| formula | space group | system | experiment | theory | remark | result |
|---|---|---|---|---|---|---|
| BAl2As2Sb | P3m1 | - | - | PET-OMat-S (machine-learned potential) | without LO-TO splitting | maximum zone-center phonon frequency (no LO-TO splitting) 552 cm-1 |
| Ga2SeS | - | isolated sheet, -1% biaxial strain in its plane | - | LDA | doubtful | m_h* (harmonic average over directions) 0.253 m_e |
| trigonal potassium europium platinum arsenide (KEuPt2As2) | P-3m1, No. 164 | - | - | PBEsol | - | magnetic moment per atom 1.07 Bohr magnetons per atom |
| ErTaC2 | R-3m | - | - | PBEsol | - | density of states within about 0.2 eV of the Fermi energy 1.504 states/eV per atom; mean Fermi speed 1.011 10⁵ m/s; spin polarisation in the vicinity of the Fermi level -87.13 %; maximum local spin moment 2.733 μB |
| CuInCl4 | C2/m | - | - | PBE+D3 | - | volume per atom 23.5 Å³/atom |
| W3TaFe8 | P3m1 | - | - | PBE | doubtful | volume per atom 12.4 Å³/atom |
| orthorhombic PbGeO4 | Cmmm, No. 65 | - | - | SevenNet-0+D3(BJ) (machine-learned potential) | without LO-TO splitting | maximum zone-center phonon frequency (no LO-TO splitting) 709 cm-1 |
| Ga3AlO6 | R3 | - | - | PBE | doubtful: it includes the strain energy of another functional's geometry | heat of formation -2.16 eV atom⁻¹ |
| HfTi3O8 | Pmmm | - | - | PBE | - | computed energy gap 1.77 eV |
| tetragonal BaNi2As2 | - | +3% uniaxial strain along [001] | - | rSCAN | - | density of states within about 0.2 eV of the Fermi energy 0.750 states/eV per atom |
| tetragonal hafnium tungsten telluride (HfWTe8) | P422, No. 89 | -0.75% biaxial strain in the (001) plane | - | PBE | - | lattice strain Δd/d_0 of the (001) planes 0.191 % |
| rhombohedral hafnium zirconium tungsten carbide (HfZr3WC5) | R3m, No. 160 | +3% uniaxial strain along [11-20] | - | PBEsol | - | avg. transverse strain ε_T -0.650 % |
| h-BN | P63/mmc | - | - | rev-vdW-DF2 | doubtful | m_h* (harmonic average over directions) 0.967 m_e |
| orthorhombic platinum nickel silicide (PtNiSi2) | Pmn21, No. 31 | -2.4% biaxial strain in the (010) plane | - | PBE | - | volume per atom 13.6 Å³/atom |
| monoclinic Mn3PdCu2Al6 intermetallic | P2/m, No. 10 | at 4.5 GPa | - | PBE | - | density of states within about 0.4 eV of the Fermi energy 0.437 states/eV per atom; spin polarisation in the vicinity of the Fermi level -22.42 %; maximum local spin moment 2.052 μB |
| PtPd2NiSi4 | P4mm | -1.2% biaxial strain in the (001) plane | - | PBEsol | doubtful: the k-mesh, or the interpolation on it, may be too coarse | density of states within about 0.2 eV of the Fermi energy 0.267 states/eV per atom |
| hexagonal MnS (manganese(II) sulfide) | P63/mmc, No. 194 | - | MnS (NaCl type, Fm-3m): Debye temperature 419 K (from elastic constants) | PBEsol | - | polycrystalline longitudinal sound velocity 5.056 km/s; polycrystalline transverse sound velocity 3.552 km/s; Debye temperature Θ_D from the average sound velocity 483.2 K |
| tetragonal SnSb2Te4 | I-4m2, No. 119 | -2% uniaxial strain along [001] | unstrained SnSb2Te4 (trigonal, R-3m): density 6.493 g/cm³ (calculated from lattice parameters) | PBEsol | - | cell parameter a 6.120 Å; unit cell dimension c 11.95 Å; mass density 6.474 g/cm3; mean distance to the closest neighbouring atom 3.010 Å; minimum first-shell distance around Te 2.969 Å; longest Te bond length in the first coordination shell 3.061 Å |
| trigonal indium gallium nitride (InGaN2) | P3m1, No. 156 | - | - | MACE-MPA-0 (machine-learned potential) | - | volume per atom 13.9 Å³/atom |
| RbLi6BiO6 | R-3m | - | - | PBE | - | lowest Γ-point phonon frequency excluding acoustic modes (imaginary reported as negative) 80.41 cm-1; mean high-frequency relative permittivity 3.906; directionally averaged long-wavelength refractive index 1.976 |
| Al2B2N3P | P-6m2 | - | - | rev-vdW-DF2 | - | volume per atom 12.7 Å³/atom |
| Ni2AgCuAl2 | Amm2 | +2.4% biaxial strain in the (001) plane | - | PET-MAD-S 1.6 (machine-learned potential) | - | volume per atom 15.5 Å³/atom |
| ZrCoBi | F-43m | - | - | GW (G0W0@PBEsol) | - | computed min. direct gap 1.709 eV |
| BaSrMg4Bi4 | P-3m1 | +2.4% uniaxial strain along [1-100] | - | PBE | - | avg. transverse strain ε_T -0.570 % |
| monoclinic Ta2NbCN2 | Pm, No. 6 | - | - | MACE-MPA-0 (machine-learned potential) | - | volume per atom 11.7 Å³/atom |
| AlN (aluminum nitride) | - | -1% biaxial strain in the (0001) plane | unstrained AlN (P63mc): static permittivity 8.9 (at 1 GHz) | PBEsol | - | ε_s 8.5 |
| monoclinic indium gallium aluminum antimonide (In3GaAl2Sb6) | Cm, No. 8 | - | - | SevenNet-l3i5+D3(BJ) (machine-learned potential) | - | bulk modulus B 44 GPa |
| PtCu4Al2 | R3m | +1.6% uniaxial strain along [0001], other dimensions held | - | PBE | - | density of states within about 0.2 eV of the Fermi energy 0.338 states/eV per atom; energy difference ΔE with respect to the unstrained lattice 2.486 meV per atom; uniaxial stress (tension positive) 3.467 GPa |
| rhombohedral Sn3Si4Ge7 | R3m, No. 160 | R3m order with 14% unlike pairs | - | MACE-MPA-0 (machine-learned potential) | - | volume per atom 24.8 Å³/atom |
| monoclinic ZrTiO4 (zirconium titanate) | C2, No. 5 | - | - | PBE | - | electron effective mass 1.21 m_e |
| monoclinic Ga5P2As3 | Cm, No. 8 | +4.5% uniaxial strain along [100] | - | GFN1-xTB (tight binding) | - | energy difference ΔE with respect to the unstrained lattice 13.87 meV per atom; uniaxial stress (tension positive) 4.142 GPa |
| MnSbO3 | R3m | -3% biaxial strain in the (0001) plane, other dimensions held | - | PBEsol | doubtful | density of states within about 0.2 eV of the Fermi energy 0.185 states/eV per atom; spin polarisation in the vicinity of the Fermi level 39.61 % |